| crystal | space group | case | theory | remark | result |
|---|---|---|---|---|---|
| Bi2SbSc6Te3 | No. 12 | - | PET-OMat-S (machine-learned potential) | - | lowest zone-centre optic mode frequency (negative when imaginary) 43.75 1/cm |
| Cu2MnPt | No. 123 | - | DFT (LDA) | - | lowest zone-centre optic mode frequency (negative when imaginary) 139.8 1/cm |
| AuTl | No. 62 | - | HISS | doubtful: it relaxed to a cell whose proportions differ from the given one's by over 8% | lowest zone-centre optic mode frequency (negative when imaginary) 22.86 1/cm |
| Cd2Ge3O8 | C2/m | - | MACE-MPA-0 (machine-learned potential) | - | lowest zone-centre optic mode frequency (negative when imaginary) 114.8 1/cm |
| Hf3O8Zr | No. 38 | +3% biaxial strain in the (001) plane, other dimensions held | DFT (r2SCAN) | - | lowest zone-centre optic mode frequency (negative when imaginary) -77.89 1/cm; ⟨ε∞⟩ 4.833; static refractive index n(0) averaged over directions 2.199 |
| NiPd6Sn | No. 123 | - | PET-OMat-S (machine-learned potential) | - | lowest zone-centre optic mode frequency (negative when imaginary) 44.43 1/cm |
| Ba2WAuO6 | C2/m | - | PET-OMat-S (machine-learned potential) | - | lowest zone-centre optic mode frequency (negative when imaginary) 86.90 1/cm |
| Ag2HgS2SnTe2 | No. 39 | - | PET-OMat-S (machine-learned potential) | - | lowest zone-centre optic mode frequency (negative when imaginary) 15.63 1/cm |
| MgSSeSn | - | nanosheet | DFT (r2SCAN) | - | lowest zone-centre optic mode frequency (negative when imaginary) 30.05 1/cm |
| HfFeRhIn | F-43m | - | MACE-MPA-0 (machine-learned potential) | - | lowest zone-centre optic mode frequency (negative when imaginary) 131.9 1/cm |
| C2SiZr | No. 115 | - | DFT (r2SCAN) | - | lowest zone-centre optic mode frequency (negative when imaginary) 236.5 1/cm |
| AgAlGeS4 | I-4 | - | PET-OMAD-S+D3(BJ) (machine-learned potential) | - | lowest zone-centre optic mode frequency (negative when imaginary) 59.86 1/cm |
| CaCl6NaSb | No. 149 | - | PET-OMat-S (machine-learned potential) | - | lowest zone-centre optic mode frequency (negative when imaginary) 50.43 1/cm |
| CaPbC2O6 | R-3 | - | MACE-MPA-0 (machine-learned potential) | - | lowest zone-centre optic mode frequency (negative when imaginary) 45.23 1/cm |
| Ti4CoAg | P4/mmm | - | MACE-MPA-0 (machine-learned potential) | - | lowest zone-centre optic mode frequency (negative when imaginary) 88.33 1/cm |
| Al2Ir3Mo | No. 123 | - | PET-MAD-S 1.6 (machine-learned potential) | - | lowest zone-centre optic mode frequency (negative when imaginary) 88.57 1/cm |
| AgCuInY | No. 216 | - | DFT (PBEsol) | - | lowest zone-centre optic mode frequency (negative when imaginary) 96.47 1/cm |
| AlIn5N7Y | No. 160 | - | SevenNet-l3i5 (machine-learned potential) | - | lowest zone-centre optic mode frequency (negative when imaginary) -37.75 1/cm |
| Br5Cs2OTa | No. 107 | - | MACE-MPA-0 (machine-learned potential) | - | lowest zone-centre optic mode frequency (negative when imaginary) -30.60 1/cm |
| InNi4Sn3 | No. 8 | - | SevenNet-0 (machine-learned potential) | - | lowest zone-centre optic mode frequency (negative when imaginary) 72.62 1/cm |
| Cl3F3SiSn | No. 12 | - | SevenNet-l3i5+D3(BJ) (machine-learned potential) | - | lowest zone-centre optic mode frequency (negative when imaginary) -28.68 1/cm |
| HfPdPtAl | F-43m | - | HISS | - | lowest zone-centre optic mode frequency (negative when imaginary) 48.16 1/cm |
| Bi2CdS4 | No. 166 | - | PET-MAD-S 1.6+D3(BJ) (machine-learned potential) | - | lowest zone-centre optic mode frequency (negative when imaginary) 33.19 1/cm |
| Na9PTe3 | No. 221 | - | PET-OMat-S (machine-learned potential) | - | lowest zone-centre optic mode frequency (negative when imaginary) 39.71 1/cm |
| AlGaIn3N5 | No. 44 | - | DFT (PBEsol) | - | lowest zone-centre optic mode frequency (negative when imaginary) 82.54 1/cm |
| Ir4MgSc | No. 216 | - | DFT (r2SCAN) | - | lowest zone-centre optic mode frequency (negative when imaginary) -31.37 1/cm |
| InMnTa2 | No. 123 | - | vdW-DF2 | - | lowest zone-centre optic mode frequency (negative when imaginary) 58.42 1/cm |
| Hf2NbO8Sc | No. 119 | - | MACE-MPA-0+D3(BJ) (machine-learned potential) | - | lowest zone-centre optic mode frequency (negative when imaginary) -106.5 1/cm |
| SSeSnZn | No. 59 | - | DFT (PBEsol) | - | lowest zone-centre optic mode frequency (negative when imaginary) -80.81 1/cm |
| CdHg3In4La4Mg4 | No. 215 | - | DFT (PBEsol) | - | lowest zone-centre optic mode frequency (negative when imaginary) 32.11 1/cm |
| HgLi2S2Se2Si | No. 42 | - | PET-OMat-S+D3(BJ) (machine-learned potential) | - | lowest zone-centre optic mode frequency (negative when imaginary) 36.51 1/cm |
| AlSe | - | nanosheet, +2% biaxial strain in its plane | DFT (PBEsol) | - | lowest zone-centre optic mode frequency (negative when imaginary) 58.22 1/cm |